DFT results

Task: estimate the r2SCAN result for TaOsAgO6 (space group P312) (remark: doubtful).
Answer: mean distance from the Os site to its 6 nearest neighbours 1.949 Å